Computed values

cubic boron nitride [No. 216]; PBEsol+SOC; calculated largest spacing between adjacent energy levels near the Fermi level: 4.274 eV; calculated HOMO-LUMO gap: 4.274 eV [experimental value: band gap 6.27 eV (β, indirect)]